Computed values

formula; symmetry; case; functional; remark; result
MnFe2Pt; R-3m; fixed MnFe2Ni cell; DFT-r2SCAN; -; "density of electronic states g(E) within roughly 0.2 eV on either side of the Fermi level 0.552 states/eV per atom; Fermi-surface average of v_F 4.532 10⁵ m/s; spin polarization near E_F -36.27 %; largest single-site spin moment (m_max) 3.300 Bohr magnetons"
TaAgZn2; P4mm; -; DFT-HSE06; -; "density of electronic states g(E) within roughly 0.2 eV on either side of the Fermi level 0.256 states/eV per atom; Fermi-surface average of v_F 8.528 10⁵ m/s"
AuZn2Al; I-4m2; on the lattice of CuZn2Al; DFT-PBEsol; -; "density of electronic states g(E) within roughly 0.2 eV on either side of the Fermi level 0.334 states/eV per atom; Fermi-surface average of v_F 9.376 10⁵ m/s; isotropically averaged Drude plasma energy 8.513 eV; in-plane Drude plasma frequency 8.563 eV; Drude plasma energy ħω_p along the c axis 8.411 eV; mean ρ_0 × λ over crystal directions 7.689 10⁻¹⁶ Ω m²"
HfNbAsP; P6_3mc; -; vdW-DF3-opt1; -; density of electronic states g(E) within roughly 0.2 eV on either side of the Fermi level 0.441 states/eV per atom
CaAu2In; P4/mmm; -; DFT-HSE06; -; "density of electronic states g(E) within roughly 0.2 eV on either side of the Fermi level 0.322 states/eV per atom; Fermi-surface average of v_F 10.30 10⁵ m/s; VRH shear modulus G 23.05 GPa; Hill-averaged Young's modulus 61.82 GPa; C11 97.41 GPa; C12 43.03 GPa"
Sr2MoWO6; P-1; -; PBEsol+SOC; -; density of electronic states g(E) within roughly 0.2 eV on either side of the Fermi level 0.378 states/eV per atom
CaRh2InSi; I4mm; at 5 GPa; rMS-RPBEl; -; density of electronic states g(E) within roughly 0.2 eV on either side of the Fermi level 0.405 states/eV per atom
LaInTe; P4/nmm; -; HISS; -; density of electronic states g(E) within roughly 0.2 eV on either side of the Fermi level 0.676 states/eV per atom
NbMo2; Cmmm; on the lattice of WMo2; DFT-r2SCAN; -; "density of electronic states g(E) within roughly 0.2 eV on either side of the Fermi level 0.487 states/eV per atom; isotropically averaged Drude plasma energy 8.116 eV; mean ρ_0 × λ over crystal directions 6.924 10⁻¹⁶ Ω m²"
TaVGa; Imma; +1% biaxial strain in (100), no Poisson relaxation; DFT-r2SCAN; -; "density of electronic states g(E) within roughly 0.2 eV on either side of the Fermi level 0.689 states/eV per atom; strain energy E_s 4.263 meV atom⁻¹; mean in-plane stress (negative in compression) 4.402 GPa"
HfVN2; I41/amd; -; SOGGA; not the ground state; "density of electronic states g(E) within roughly 0.2 eV on either side of the Fermi level 0.699 states/eV per atom; spin polarization near E_F 36.06 %; largest single-site spin moment (m_max) 0.733 Bohr magnetons"
PdPt2Bi2; R-3m; -; DFT (LDA); -; density of electronic states g(E) within roughly 0.2 eV on either side of the Fermi level 0.426 states/eV per atom
TaGa2Al; I-4m2; -; SCAN+rVV10; -; density of electronic states g(E) within roughly 0.2 eV on either side of the Fermi level 0.130 states/eV per atom
Au2TeS; Cmc21; -; DFT-PBEsol; -; density of electronic states g(E) within roughly 0.2 eV on either side of the Fermi level 0.264 states/eV per atom
Mn2PtGe; P4/mmm; uniaxially strained by -3.6% along [100], zero transverse strain; HSE12; -; "density of electronic states g(E) within roughly 0.2 eV on either side of the Fermi level 0.282 states/eV per atom; spin polarization near E_F -5.41 %; largest single-site spin moment (m_max) 4.371 Bohr magnetons; strain energy E_s 11.92 meV atom⁻¹; uniaxial stress (tension positive) -6.786 GPa"
VRuCoSi3; R3m; at 3 GPa; DFT-HSE06; -; density of electronic states g(E) within roughly 0.2 eV on either side of the Fermi level 0.381 states/eV per atom
Ti2WZn; Fm-3m; -; DFT-r2SCAN; -; "density of electronic states g(E) within roughly 0.2 eV on either side of the Fermi level 0.870 states/eV per atom; Fermi-surface average of v_F 3.261 10⁵ m/s; isotropically averaged Drude plasma energy 4.243 eV; mean ρ_0 × λ over crystal directions 9.567 10⁻¹⁶ Ω m²"
Ti2TaMo3; Cmmm; -; vdW-DF-C09; -; density of electronic states g(E) within roughly 0.2 eV on either side of the Fermi level 1.473 states/eV per atom
Mg2In3; R-3m; -; DFT-PBEsol; doubtful; density of electronic states g(E) within roughly 0.2 eV on either side of the Fermi level 0.369 states/eV per atom
NiPtAl2; P4/mmm; -; LAK; -; "density of electronic states g(E) within roughly 0.2 eV on either side of the Fermi level 0.426 states/eV per atom; Fermi-surface average of v_F 6.414 10⁵ m/s"
YLuCuO2; I4mm; -; optPBE-vdW; -; density of electronic states g(E) within roughly 0.2 eV on either side of the Fermi level 0.230 states/eV per atom
TiMoAl; P6_3/mmc; fixed TiNbAl cell; DFT-r2SCAN; -; "density of electronic states g(E) within roughly 0.2 eV on either side of the Fermi level 0.561 states/eV per atom; isotropically averaged Drude plasma energy 3.908 eV; in-plane Drude plasma frequency 4.179 eV; Drude plasma energy ħω_p along the c axis 3.298 eV; mean ρ_0 × λ over crystal directions 14.26 10⁻¹⁶ Ω m²; in-plane ρλ product 12.87 10⁻¹⁶ Ω m²"
PtCoO2 delafossite; -; +1.5% [0001]/[11-20] shear strain; DFT-r2SCAN; -; "density of electronic states g(E) within roughly 0.2 eV on either side of the Fermi level 0.118 states/eV per atom; isotropically averaged Drude plasma energy 4.815 eV; mean ρ_0 × λ over crystal directions 22.32 10⁻¹⁶ Ω m²; strain energy E_s 0.618 meV atom⁻¹; shear stress component 1.292 GPa"
AgCu; Pm-3m; fixed PdCu cell; mTASK; -; "density of electronic states g(E) within roughly 0.2 eV on either side of the Fermi level 0.240 states/eV per atom; Fermi-surface average of v_F 14.74 10⁵ m/s"
ScNb2B6; P6/mmm; -; DFT (LDA); -; density of electronic states g(E) within roughly 0.2 eV on either side of the Fermi level 0.203 states/eV per atom
RuNiAgAl2; I4mm; under biaxial strain of +2.25% in the (001) plane; optB86b-vdW; -; "density of electronic states g(E) within roughly 0.2 eV on either side of the Fermi level 0.424 states/eV per atom; strain energy E_s 9.495 meV atom⁻¹; mean in-plane stress (negative in compression) 4.971 GPa"
PtNiGa; P6_3/mmc; -; DFT-PBEsol; doubtful: the average over energy may be far from the value at the Fermi level itself, and can even change the other way; density of electronic states g(E) within roughly 0.2 eV on either side of the Fermi level 0.409 states/eV per atom
SrMg6Y; P4/mmm; fixed CaMg6Y cell; DFT (LDA); -; density of electronic states g(E) within roughly 0.2 eV on either side of the Fermi level 0.854 states/eV per atom
SrPbCu2O2Se2; P3m1; -; rVV10; -; "density of electronic states g(E) within roughly 0.2 eV on either side of the Fermi level 0.838 states/eV per atom; VRH shear modulus G 17.15 GPa; Hill-averaged Young's modulus 46.99 GPa; C11 89.21 GPa; C12 56.11 GPa; C13 48.20 GPa"
Ti2MoPt; Fm-3m; fixed Hf2MoPt cell; LAK; -; "density of electronic states g(E) within roughly 0.2 eV on either side of the Fermi level 0.398 states/eV per atom; Fermi-surface average of v_F 2.606 10⁵ m/s"
InAu2Sb; R-3m; under uniaxial strain of +0.8% in the [1-100] direction; DFT-r2SCAN; -; "density of electronic states g(E) within roughly 0.2 eV on either side of the Fermi level 0.433 states/eV per atom; Fermi-surface average of v_F 11.15 10⁵ m/s; strain energy E_s 0.100 meV atom⁻¹; uniaxial stress (tension positive) 0.222 GPa"
Hf3CN2; I4/mmm; -; rSCAN; -; density of electronic states g(E) within roughly 0.2 eV on either side of the Fermi level 0.218 states/eV per atom